Calculations on the reaction O-H* + Mo(NMe2)4 → O-Mo(NMe2)3* + HNMe2 (Mo(NMe2)4 = tetrakis(dimethylamido)molybdenum) at a full inhibitor layer of (dimethylamino)trimethylsilane (bound by SiMe3(NMe2) + H* → SiC3H9* + C2H7N; 2.8 per nm²), less one molecule per cell, on amorphous SiO2 surface with an OH density of 4.1 nm⁻² (lateral cell area 1.45 nm², under 10 Pa of gas) with transition-state theory on optB88-vdW//r2SCAN+rVV10 (remark: not checked against measurements; its electronic state is in doubt; one patch of a glass that a learned potential made; the slab has a lower form; with estimated vibrations) yield an E_A (Arrhenius) for volatile product desorption at 250 °C of 0.65 eV and a log10 of the desorption rate constant of the gaseous product in s⁻¹ at 250 °C of 12.7.
Calculations on the reaction [CHO2]* + HfCl4 → Cl* + [CHO2]HfCl3 at a full inhibitor layer of HCOOH (bound by HCOOH + NH2* → CHO2* + NH3; 4.3 per nm²), less one molecule per cell, on amorphous Si3N4 with 4.3 NH2 and 4.3 NH per nm² (1.16 nm² cell, gas at 10 Pa) with transition-state theory on ωB97M-V//r2SCAN+rVV10 (remark: not checked against measurements; its edge-sharing tetrahedra may be unusually reactive; one patch of a glass that a learned potential made; the slab has a lower form; with estimated vibrations) yield an E_A (Arrhenius) for volatile product desorption at 250 °C of 1.34 eV and a log10 of the desorption rate constant of the gaseous product in s⁻¹ at 250 °C of 5.9.
Calculations on the reaction O-H* + Hf(MeCp)2Me(OMe) → O-Hf(MeCp)2(OMe)* + CH4 (Hf(MeCp)2Me(OMe) = methoxo(methyl)bis(methylcyclopentadienyl)hafnium) on amorphous HfO2 surface with an OH density of 6.7 nm⁻² (lateral cell area 1.19 nm², under 10 Pa of gas) with transition-state theory on optB88-vdW//r2SCAN+rVV10 (remark: not checked against measurements; one patch of a glass that a learned potential made; with estimated vibrations) yield an E_A (Arrhenius) for volatile product desorption at 250 °C of 0.35 eV and a log10 of the desorption rate constant of the gaseous product in s⁻¹ at 250 °C of 12.3.
Calculations on the reaction C6H6O3P* + H* → C6H6 + HO3P* at a full inhibitor layer of phenylphosphonic acid (bound by PhPO3H2 + OH* → PC6H6O3* + H2O; 3.6 per nm²) on amorphous Al2O3 with 7.2 OH per nm² (1.11 nm² cell) with transition-state theory on r2SCAN+rVV10 (remark: this method missed its lab check on layers' densities and losses; one patch of a glass that a learned potential made; the slab has a lower form) yield an E_A (Arrhenius) for volatile product desorption at 250 °C of 0.43 eV, a lg(A/s⁻¹), desorption of the gaseous product, T = 250 °C of 15.0 and a log10 of the desorption rate constant of the gaseous product in s⁻¹ at 250 °C of 10.9.